Task: estimate the RPBE//rev-vdW-DF2 result for H atom adsorbed on Mo(321) at a C$_{6}$H$_{6}$ precoverage of 1.2 nm⁻² (1.67 nm² cell) (remark: the same calculation in rev-vdW-DF2 missed its lab check on clean surfaces; the clean surface's cell may differ in width).
Answer: weakening of adsorption relative to the clean surface (positive if weaker) -0.02 eV

Task: estimate the DFT-PBEsol result for Sb_3/θ-TaN(0001) with 1 ML NH occupying the next N sites (unreacted with the surface) (remark: the same calculation in r2SCAN+rVV10 missed its lab check; an idealized termination).
Answer: E(heaped or upright) − E(flat-lying) 0.20 eV